[r²SCAN] VTlO2F2 (Pmc21, no. 26): ΔH_f = -2.44 eV per atom
[r²SCAN] V2BiSmO8 (I4132, no. 214): D_calc = 5.86 g/cm³, E_hull (compound itself excluded from the hull) = 123 meV atom⁻¹